compound & symmetry & case & method & remark & result \\
\hline
trigonal LiYbAg2SbP & P-3m1, No. 164 & superlattice, 2/2 stacking & HSE & - & V/N 20 Å³/atom \\
trigonal TiNbNi2Cu2 & P-3m1, No. 164 & - & DFT-LDA & - & DOS near EF (about ±0.4 eV) 0.902 states/eV per atom \\
MgAl2Se4 & P-42m & - & HSE & doubtful & direction-averaged hole mass mh (harmonic mean) 0.843 mₑ \\
rhombohedral MoS2 & - & - & PBEsol+DMFT & - & calculated bandgap 0.9 eV \\